| crystal | case | theory | remark | quadrupole coupling C_Q of ⁶⁷Zn [MHz] |
|---|---|---|---|---|
| low-density amorphous InGaZnO4 (4.75 g/cm³) | Zn atom (bonded to 4 O at 1.91 to 2.07 Å), defect-free, melt-quenched sample 1 | LAK on r2SCAN geometries | such values missed their lab check; a learned potential made the glass | -12.0 |